Computed values

Within r²SCAN on r²SCAN+rVV10 geometries, the adsorbed product of the step O-Sb(OEt)2* + Te(SiMe3)2 → O-Sb(OEt)(Te(SiMe3))* + SiMe3(OEt) (earlier: Sb(OEt)3 binds at O-H and loses OEt as EtOH) on (101)-oriented α-cristobalite SiO$_{2}$ with a single-silanol surface concentration of 4.9 × 10¹⁴ cm⁻² (surface concentration Γ = 0.61 nm⁻²) (remark: the product may have lower forms) is found to have a vacuum level with the adsorbate relative to that of the adsorbate-free surface of -0.49 eV. Within G0W0@ωB97X-D3(BJ)//ωB97X-D3(BJ), gaseous Rh(OH)2 (name: dihydroxorhodium) (remark: not checked against measurements) is found to have a negative of the energy of occupied level 1 relative to vacuum, counted from the highest, degenerate levels grouped of 9.4 eV, a negative of the energy of occupied level 2 relative to vacuum, counted from the highest, degenerate levels grouped of 9.5 eV, a negative of the energy of occupied level 3 relative to vacuum, counted from the highest, degenerate levels grouped of 10.1 eV, a negative of the energy of occupied level 4 relative to vacuum, counted from the highest, degenerate levels grouped of 11.0 eV, a negative of the energy of occupied level 5 relative to vacuum, counted from the highest, degenerate levels grouped of 11.0 eV and a negative of the energy of occupied level 6 relative to vacuum, counted from the highest, degenerate levels grouped of 11.5 eV. Within DFT-HSE06, a lanthanum–yttrium defect pair (LaZr–YZr) in baddeleyite (ZrO$_{2}$) (charge -1, spin 1/2, about C1 symmetry, nucleus: Zr with 7 O at 2.05 to 2.25 Å, 3.07 Å from the atom with the most spin) (remark: this charge is never the stable one; the isotropic part is numerically unsure by about 3 MHz; the isotropic part lacks core polarization) is found to have an isotropic ⁹¹Zr HFCC of 4.07 MHz. S in-diffusion at the Al-terminated (110) surface of γ-TiAl (indices of the four-atom cell, 1.5 S atoms/nm², from its most stable site on the surface to that up to 2.15 Å deep) was studied in BEEF-vdW on rescaled rev-vdW-DF2 geometries (remark: not checked against measurements; the saddle leads to a state with a displaced host atom), where its overall electronic energy barrier (w/o ZPVE) equals 3.11 eV.